DFT results

| Compound | Symmetry | Case | Method | Valence band maximum below the vacuum level [eV] |
|---|---|---|---|---|
| ordered In₀.₅Al₀.₅Cl₃ | No. 5 | two-dimensional crystal, 2 layers | r2SCAN+rVV10 | 8.29 |